First-principles data

MnAu (space group P4/mmm) | PBEsol | 300 K current-weighted mean free path of conduction electrons 6.4 nm | absolute spin polarisation of the current 0.0 %
CoPt₈ (space group I4/mmm) | PBEsol | 300 K current-weighted mean free path of conduction electrons 8.9 nm | net majority-spin polarisation of the electric current 41 %
ScMnSi (space group P6̄2m) | PBEsol | 300 K current-weighted mean free path of conduction electrons 1.8 nm | absolute spin polarisation of the current 0.0 %
cubic Laves phase YCo2 (space group Fd-3m) | PBEsol | 300 K current-weighted mean free path of conduction electrons 5.4 nm | net majority-spin polarisation of the electric current 61 %